crystal & space group & functional & result \\
\hline
Li₃Ba₂GaBi₄ & #115 & HSE06 & calculated VBM–CBM gap 0.0 eV \\
Mn2Co5Ga3 & R-3m & r2SCAN & cell volume per atom 12 A^3/atom \\
Sr₂Ru₂Si₂C & #12 & r2SCAN & real permittivity ε′ at 633 nm 6.1; ε2 at 633 nm 14 \\
Na₁₀EuSn₁₂ & #217 & HSE06 & calculated VBM–CBM gap 1.0 eV \\
Fr3SbH2 & P-1 & r2SCAN+rVV10 & average Bader volume of Fr 47.0 Å^3; average Bader volume of Sb 58.2 Å^3; average Bader volume of H 16.0 Å^3 \\
CsGdSeS & #187 & r2SCAN+rVV10 & hole effective mass in the ab plane 0.79 m0 \\
Pd₂CuSn₄ & #166 & r2SCAN & cell volume per atom 21 A^3/atom \\
Y2C electride & R-3m & r2SCAN+rVV10 & interband ε2 at 0.5 eV 18; interband ε2 at 0.75 eV 13; interband ε2 at 1 eV 14; interband ε2 at 1.25 eV 8.9; interband ε2 at 1.5 eV 9.9; interband ε2 at 2 eV 10 \\